Computed values

When Br1 S1 Y1 (space group Pmmn, no. 59) is calculated with HSE06+D3, the enthalpy of formation is -2.29 eV atom⁻¹.

We ran r2SCAN on K1 Pt1 Tl1 (space group Pnma, no. 62) and found that its ω_log (r2SCAN) is 7.1 meV and its product λ⟨ω²⟩ of EPC constant and mean square phonon frequency is 20 meV².